DFT results

Fe7GaAl4 (P-3m1), (10-10) surface, 10.5 Å film / HSE / net spin moment: 1.53 μ_B/atom
Fe2Co2Ge (R-3m), (0001) surface, 12.4 Å film / GGA-PBEsol / net spin moment: 1.51 μ_B/atom
Ir-Co-Ga compound Ir₆CoGa₅ (Immm), (0 0 1)-oriented surface, 6.4 Å thick / HSE / net spin moment: 0.22 μ_B/atom
RuIrCo4 (Amm2), (010) surface, 5.2 Å film / GGA-PBEsol / net spin moment: 1.22 μ_B/atom
Ta-Co compound TaCo₃ (P6₃/mmc), (0001)-oriented surface, 10.3 Å thick / r²SCAN / net spin moment: 0.57 μ_B/atom
samarium nickel silicide (SmNi₂Si₂) (I4/mmm) / r²SCAN / net spin moment: 1.21 μ_B/atom
Fe-Co-Ni compound Fe₅Co₄Ni (P4/m), (1 1 0)-oriented surface, 8.8 Å thick / HSE / net spin moment: 2.47 μ_B/atom
palladium cobalt copper oxide (Pd₄CoCu₃O₈) (R3̄m) / SOGGA11 / net spin moment: 0.10 μ_B/atom
sodium erbium oxide (NaErO₂) (R3̄m) / OFR2 / net spin moment: 0.75 μ_B/atom
Mn₂Co₂SiGe (P6̄m2) / vdW-DF2 / net spin moment: 0.81 μ_B/atom
zirconium iron antimonide (ZrFeSb) (P6₃mc) / MS0 / net spin moment: 0.47 μ_B/atom
Hf-Co-Zn compound HfCo₆Zn₅, slab cut parallel to the (010) plane, parent-cubic {110} orientation, thickness of about 12 Å, with replacement of the outermost zinc by lithium / GGA-PBEsol (remark: doubtful) / net spin moment: 0.33 μ_B/atom
sodium praseodymium titanium oxide (NaPrTiO₄) (P4/nmm), (1 0 0)-oriented surface, 3.7 Å thick / r²SCAN+SOC / net spin moment: 0.28 μ_B/atom
AlB2-type CrB2 (P6/mmm), (11-20) surface, 5.9 Å film / r²SCAN+rVV10 / net spin moment: 0.14 μ_B/atom
Cs2KMoBr4Cl2 (I4/mmm) / DFT-LDA / net spin moment: 0.30 μ_B/atom
iron aluminum silicide (Fe₃Al₂Si) (P6₃/mmc) / GGA-PBEsol / net spin moment: 0.70 μ_B/atom
Pt-Co-Ni-Al compound Pt₂Co₃Ni₂Al₇ (P2/m) / DFT-LDA / net spin moment: 0.10 μ_B/atom
Mn2FeGa, (110) film, about 8 Å thick, with Sn for the outermost Ga / rMS-RPBEl / net spin moment: 1.35 μ_B/atom
molybdenum aluminum sulfide (Mo₄AlS₈) (I4̄m2) / GGA-PBEsol (remark: doubtful: the cell isn't fully relaxed) / net spin moment: 0.04 μ_B/atom
EuRh2Ge2 (I4/mmm), (100) surface, 8.2 Å film / r²SCAN / net spin moment: 1.38 μ_B/atom
CmCl₃ (P6₃/m), (0001)-oriented surface, 10.3 Å thick / GGA-PBEsol / net spin moment: 1.75 μ_B/atom
Rh-Ni compound RhNi₃ (I4/mmm) / r²SCAN / net spin moment: 0.81 μ_B/atom
HfVS₂Se₂ (Pm), nanosheet, number of layers: 1 / HSE06+D3(BJ) (remark: doubtful: the cells may be in different spin or electronic states, so their differences needn't come from the stated change) / net spin moment: 0.19 μ_B/atom
manganese boride (Mn₃B₄) (Immm), (1 0 0)-oriented surface, 4.4 Å thick / r²SCAN / net spin moment: 1.39 μ_B/atom
plutonium monophosphide (PuP) (Fm3̄m) / PBEsol+SOC / net spin moment: 2.20 μ_B/atom [measured: saturation moment per atom 0.385 μB (NaCl type, extrapolated to 0 K)]
NiCr2S4 (C2/m), (001) surface, 5.1 Å film / r²SCAN (remark: doubtful) / net spin moment: 0.57 μ_B/atom
cesium manganese tin telluride (Cs₂MnSnTe₄) (Fddd), (0 0 1)-oriented surface, 12.7 Å thick / GGA-PBEsol / net spin moment: 0.62 μ_B/atom
calcium ruthenium oxide (Ca₄RuO₆) (R3̄c) / HSE / net spin moment: 0.18 μ_B/atom
Gd₂B₃C₂ (Cmmm), (0 1 0)-oriented surface, 13.6 Å thick / HSE / net spin moment: 2.07 μ_B/atom
U2SbN2 (I4/mmm) / rVV10 / net spin moment: 0.60 μ_B/atom
Fe-Co compound Fe₂Co (Fmmm), (0 0 1)-oriented surface, 5.9 Å thick / GGA-PBEsol / net spin moment: 2.39 μ_B/atom
Nb-Fe compound Nb₂Fe (I4/mmm) / N12 / net spin moment: 0.26 μ_B/atom